DFT results

r2SCAN run on yttrium thorium nitride (Y₄ThN₄) (space group I4/m, #87) finished: formation energy from the elements = -1.63 eV per atom
HSE06+D3 run on In1 S3 Sb1 (space group Pnma, #62) finished: formation energy from the elements = -0.52 eV per atom
HSE06 run on rubidium indium tungsten oxide (RbInW₂O₈) (space group P3̄m1, #164) finished: formation energy from the elements = -2.09 eV per atom
r2SCAN run on Ba₅Al₅Pb intermetallic (space group P6̄m2, #187) finished: formation energy from the elements = -0.44 eV per atom
r2SCAN run on indium titanium nitride (InTi₃N₂) (space group P6₃/mmc, #194) finished: formation energy from the elements = -1.45 eV per atom
HSE06+D3 run on Bi2Se3 (space group R-3m) finished: formation energy from the elements = -0.42 eV per atom; vs experimental value: formation enthalpy = -33.5 kcal/mol, or -0.291 eV/atom (298 K, high-temperature calorimetry)
r2SCAN run on K2CdSiO4 (space group Pca21) finished: formation energy from the elements = -2.22 eV per atom
r2SCAN run on Y3Ge3Si2 (space group Fdd2) finished: formation energy from the elements = -0.77 eV per atom
r²SCAN+U run on lithium vanadium oxide (LiV₄O₁₀) (space group P1, #1) finished: formation energy from the elements = -2.33 eV per atom
r2SCAN run on BeHgSi2Sb4 (space group I-4) finished: formation energy from the elements = 0.09 eV per atom
r²SCAN+rVV10 run on strontium bismuth oxide (Sr₁₀Bi₄O₃) (space group I4/mmm, #139) finished: formation energy from the elements = -1.71 eV per atom
r2SCAN run on potassium thulium oxide (KTmO₂) (space group R3̄m, #166) finished: formation energy from the elements = -3.10 eV per atom
r²SCAN+rVV10 run on indium aluminum phosphide (In₇AlP₈) (space group F4̄3m, #216) finished: formation energy from the elements = -0.39 eV per atom
HSE06 run on Hg2 O4 Si1 (space group Pnma, #62) finished: formation energy from the elements = -1.35 eV per atom
r²SCANh run on CuScS2 (space group P3m1) finished: formation energy from the elements = -1.55 eV per atom
r2SCAN run on K3VO4 (space group P213) finished: formation energy from the elements = -2.35 eV per atom
r2SCAN run on Al1 Cd1 Sb1 Te1 (space group Pca2₁, #29) finished: formation energy from the elements = -0.41 eV per atom
r2SCAN run on lithium yttrium sulfide (Li₅YS₄) (space group Immm, #71) finished: formation energy from the elements = -1.71 eV per atom
optB86b-vdW run on SnTe (space group Pnma) finished: formation energy from the elements = -0.27 eV per atom; vs experimental value: SnTe (NaCl structure (B1), Fm-3m): formation enthalpy = -61.2 kJ/mol (298 K)
HSE06+D3 run on LiGaGe-type LiBeSb (space group P63mc) finished: formation energy from the elements = -0.38 eV per atom
r²SCAN+rVV10 run on YTlSn intermetallic (space group Cmcm, #63) finished: formation energy from the elements = -0.54 eV per atom
r2SCAN run on AuCd₃ intermetallic (space group Pm3̄m, #221) finished: formation energy from the elements = -0.11 eV per atom
r²SCANh run on Cs2 Hg1 Si1 Te4 (space group I4̄2m, #121) finished: formation energy from the elements = -0.71 eV per atom
r2SCAN run on calcium tantalum nitride (Ca₃TaN₃) (space group Cmcm, #63) finished: formation energy from the elements = -1.25 eV per atom
r2SCAN run on Chevrel-phase lead molybdenum sulfide finished: formation energy from the elements = -0.80 eV per atom
r²SCAN+rVV10 run on BiInSe (space group Pnma) finished: formation energy from the elements = -0.45 eV per atom
r²SCAN+rVV10 run on palladium telluride (Pd₅Te) (space group C2/m, #12) finished: formation energy from the elements = -0.22 eV per atom
r2SCAN run on Cu2MnSiS4 (space group I-4) finished: formation energy from the elements = -0.71 eV per atom
r2SCAN run on nickel iron oxide (Ni₂FeO₄) (space group Fd3̄m, #227) finished: formation energy from the elements = -1.36 eV per atom
r2SCAN run on Zr7SiO16 (space group Imm2), no spin finished: formation energy from the elements = -3.51 eV per atom
HSE06+D3 run on Cs2AgGaF6 (space group Fm-3m) finished: formation energy from the elements = -2.62 eV per atom
r2SCAN run on S5 Sc5 Se1 (space group C2/m, #12) finished: formation energy from the elements = -2.13 eV per atom